Within vdW-DF3-opt2, P substituting for S in chalcopyrite CuInS2 [I-42d] (1 in 16) is found to have a theoretical energy of the lowest unoccupied state relative to the highest occupied state of 0.000 eV. Within HSE03, neutral copper in an interstitial position (Cu_i) in chromium pentafluoride [No. 15] (36-atom supercell) is found to have a theoretical energy of the lowest unoccupied state relative to the highest occupied state of 0.216 eV, a net magnetic moment of the simulation cell (spin only) of 11 μB and a largest on-site spin moment of 1.667 μB. SnGeSi10 [No. 156] was studied in DFT-LDA, where its theoretical energy of the lowest unoccupied state relative to the highest occupied state equals 0.000 eV. Neutral titanium on the niobium site (Ti_Nb) in strontium titanium niobium oxide SrTi2Nb2O6 [No. 123] (44-atom supercell) was studied in HSE, where its theoretical energy of the lowest unoccupied state relative to the highest occupied state equals 0.000 eV. Within mBJ, a palladium dopant on a silicon site (Pd_Si) (site 6 of 8) in 24R-silicon carbide (doped with 12.5% palladium) (remark: doubtful: the moment doesn't fit the electron count, so bands are partly filled on this k-mesh) is found to have a theoretical energy of the lowest unoccupied state relative to the highest occupied state of 0.000 eV. A chromium dopant on a lead site (Cr_Pb) (6-fold site) in lead tetroxide [No. 135] (1/12 substitution) was studied in DD-RSH-CAM, where its theoretical energy of the lowest unoccupied state relative to the highest occupied state equals 2.349 eV, its net magnetic moment of the simulation cell (spin only) equals 2 μB and its largest on-site spin moment equals 1.936 μB. Within HSE, a nitrogen dopant on an oxygen site (N_O) (next to 2 Ge and 1 Ti) in TiGeO4 [No. 26] (1/16 substitution) is found to have a theoretical energy of the lowest unoccupied state relative to the highest occupied state of 2.763 eV, a net magnetic moment of the simulation cell (spin only) of 1 μB and a largest on-site spin moment of 0.705 μB. Within vdW-DF2, a neutral As vacancy (site 4 of 7) in In4GaAl2As7 [Cm] (42-atom cell) is found to have a theoretical energy of the lowest unoccupied state relative to the highest occupied state of 0.000 eV. Bi substituting for As (site 1 of 3) in Ga5PAs3Sb [R3m] (1 in 12) was studied in r²SCAN, where its theoretical energy of the lowest unoccupied state relative to the highest occupied state equals 0.000 eV. A neutral vacancy on the palladium sublattice (V_Pd) in manganese palladium oxide MnPdO4 [No. 14] (36-atom supercell) was studied in GGA-PBEsol (remark: doubtful: it relaxed to a cell whose proportions differ from the given one's by over 8%), where its theoretical energy of the lowest unoccupied state relative to the highest occupied state equals 0.000 eV. Within rMGGAC, a bismuth dopant on a silicon site (Bi_Si) in silicon dichloride [No. 62] (1/8 substitution) is found to have a theoretical energy of the lowest unoccupied state relative to the highest occupied state of 0.000 eV. Within vdW-DF2, Pt substituting for Bi (site 2 of 3) in BiTe [P-3m1] (1 in 18) is found to have a theoretical energy of the lowest unoccupied state relative to the highest occupied state of 0.000 eV. Within GGA-PBEsol, neutral indium on the gallium site (In_Ga) (site 2 of 3) in indium gallium aluminum antimonide In3Ga3AlSb7 [No. 8] (42-atom supercell) is found to have a theoretical energy of the lowest unoccupied state relative to the highest occupied state of 0.000 eV. Within GGA-PBEsol, Cu4Hg2Sn2Te7I [No. 1] (two solute atoms near each other) is found to have a theoretical energy of the lowest unoccupied state relative to the highest occupied state of 0.000 eV. Within DSH, a neutral vacancy on the chlorine sublattice (V_Cl) in RbScGeCl6 [No. 149] (27-atom supercell) is found to have a theoretical energy of the lowest unoccupied state relative to the highest occupied state of 3.369 eV, a net magnetic moment of the simulation cell (spin only) of 1 μB and a largest on-site spin moment of 0.327 μB. Within optB88-vdW, neutral tellurium on the sulfur site (Te_S) (site 1 of 2) in Mo2S2SeTe [No. 187] (36-atom supercell) (remark: doubtful: the smearing may have much effect on the result) is found to have a theoretical energy of the lowest unoccupied state relative to the highest occupied state of 0.052 eV. P substituting for N (site 2 of 2) in Ti4AlN3 [P63/mmc] (4.17% P) was studied in HSE, where its theoretical energy of the lowest unoccupied state relative to the highest occupied state equals 0.000 eV. A neutral Cu interstitial in Hf2ZrS3Se3 [P31m] (27-atom cell) was studied in DD-RSH-CAM, where its theoretical energy of the lowest unoccupied state relative to the highest occupied state equals 0.000 eV. Within r²SCAN, the barium vanadium oxide Ba2V3O9 [No. 4] is found to have a theoretical energy of the lowest unoccupied state relative to the highest occupied state of 0.802 eV. A neutral Cu-on-V antisite in Cu3VS4 [I-42m] (32-atom cell) was studied in vdW-DF2, where its theoretical energy of the lowest unoccupied state relative to the highest occupied state equals 0.000 eV. Within r²SCAN, a germanium dopant on an indium site (Ge_In) in Ta-Ru-In compound TaRu2In [No. 123] (1/8 substitution) (remark: doubtful: the moment doesn't fit the electron count, so bands are partly filled on this k-mesh) is found to have a theoretical energy of the lowest unoccupied state relative to the highest occupied state of 0.000 eV. Within HSE06+D3(BJ), Sn substituting for Sb (site 4 of 6) in BiInSb6Te12 [P1] (1 in 12) is found to have a theoretical energy of the lowest unoccupied state relative to the highest occupied state of 0.000 eV. Within r2SCAN+SOC, neutral indium on the arsenic site (In_As) (site 1 of 4) in indium gallium arsenide In3GaAs4 [No. 156] (32-atom supercell) is found to have a theoretical energy of the lowest unoccupied state relative to the highest occupied state of 0.000 eV. Within r²SCAN, a neutral Li interstitial in LaCoO3 [R-3c] (40-atom cell) is found to have a theoretical energy of the lowest unoccupied state relative to the highest occupied state of 0.000 eV.